Simulation summary

Crystal  Method  Nearest surface Mo distance from adsorbate N [Å]  r_max(C–C), adsorbate-internal bonds [Å]  C-N bond length of the adsorbed species [Å]
(CH3)3CNH* on Mo(110)  rev-vdW-DF2  2.18  1.54  1.50